At the HSE06 on r²SCAN geometries level, an In atom (bonded to 5 O; 2.80 Å from the defect) at an O vacancy (charge 0; the missing O was bonded to 2 In, 1 Ga and 1 Zn; nearest metals Ga at 1.5 Å, Zn at 2.2 Å, In at 2.3 Å, In at 2.8 Å and Ga at 3.3 Å) in melt-quenched amorphous InGaZnO4 (quench rate 270 K/ps) (remark: such values missed their lab check, which had only other elements; a learned potential made the glass; the sign means little, as η is near 1) shows a ¹¹⁵In C_Q of -308 MHz.

According to HSE06 on r²SCAN geometries, an In atom (neighbours O at 2.11, 2.14, 2.15, 2.19 and 2.23 Å; nearest metal Zn at 3.05 Å; 1.65 Å from the defect) at an O vacancy (charge +2; the missing O was bonded to 2 In and 2 Zn; nearest metals In at 1.6 Å, Zn at 2.8 Å, In at 2.8 Å, Zn at 3.2 Å and Zn at 3.2 Å) in amorphous In-Zn-O with In:Zn = 1:3 (remark: such values missed their lab check, which had only other elements; a learned potential made the glass; includes a lasting rearrangement of the glass) has a ¹¹⁵In C_Q of 257 MHz and a quadrupole asymmetry parameter η of 0.58.

At the r2SCAN meta-GGA level, an In atom (with a share of the trapped electrons; neighbours O at 2.14, 2.18 and 2.31 Å; nearest metal Ga at 2.70 Å; 3.66 Å from the defect) at interstitial H (charge -1; as a hydroxyl; nearest metals In at 2.6 Å, In at 2.8 Å, Ga at 2.9 Å, Ga at 3.0 Å and Ga at 3.4 Å) in amorphous In-Ga oxide (In:Ga = 1:2) (remark: such values missed their lab check, which had only other elements; a learned potential made the glass; metals trap two of the electrons, and in HSE06 such forms are almost never as stable as charge +1) shows a ¹¹⁵In C_Q of -334 MHz and a quadrupole asymmetry parameter η of 0.70.

At the LAK on r²SCAN geometries level, an In atom (bonded to 5 O and 1 H; to 6 O without the defect; 1.96 Å from the defect) at an O vacancy holding two H (charge +2; as one H on metal and a hydroxyl; the missing O was bonded to 4 In; nearest metals In at 2.0 Å, In at 2.1 Å, In at 2.7 Å, In at 2.8 Å and In at 3.8 Å) in amorphous In2O3 (remark: such values missed their lab check, which had only other elements; a learned potential made the glass) shows a ¹¹⁵In C_Q of -213 MHz.

At the LAK on r²SCAN geometries level, an In atom (neighbours O at 2.17, 2.19, 2.22, 2.24, 2.24 and 2.25 Å; nearest metal Ga at 2.93 Å; 2.3 Å from the defect) at interstitial H (charge +1; as a hydroxyl; nearest metals In at 2.3 Å, Ga at 2.6 Å, In at 2.6 Å, In at 2.7 Å and Ga at 2.9 Å) in amorphous In-Ga-Zn-O (In:Ga:Zn = 2:2:1) (remark: such values missed their lab check, which had only other elements; a learned potential made the glass) shows a ¹¹⁵In C_Q of -110 MHz and a quadrupole asymmetry parameter η of 0.18.

According to HSE06 on r²SCAN geometries, an In atom (bonded to 6 O; 3.06 Å from the defect) at interstitial H (charge -1; as H on metal; nearest metals Ga at 1.7 Å, In at 2.3 Å, Ga at 2.5 Å, In at 2.8 Å and In at 3.1 Å) in amorphous In-Ga-O with In:Ga = 1:5 (remark: such values missed their lab check, which had only other elements; a learned potential made the glass; usually not the lowest form at this charge) has a ¹¹⁵In C_Q of -163 MHz.

According to r2SCAN meta-GGA, an In atom (neighbours O at 2.07, 2.09, 2.12, 2.15, 2.33 and 2.39 Å; nearest metal In at 3.33 Å; 2.85 Å from the defect) at interstitial H (charge +1; as a hydroxyl; nearest metals In at 2.6 Å, In at 2.8 Å, In at 2.8 Å, In at 3.0 Å and Ga at 3.1 Å) in amorphous In-Ga-Zn-O (In:Ga:Zn = 2:1:1) (remark: such values missed their lab check, which had only other elements; a learned potential made the glass) has a ¹¹⁵In C_Q of 292 MHz and a quadrupole asymmetry parameter η of 0.12.

At the HSE06 on r²SCAN geometries level, an In atom (bonded to 6 O at 2.13 to 2.29 Å) in amorphous In-Ga-Zn oxide (In:Ga:Zn = 10:1:1) (defect-free, quenched sample 2) (remark: such values missed their lab check, which had only other elements; a learned potential made the glass) shows a ¹¹⁵In C_Q of 160 MHz.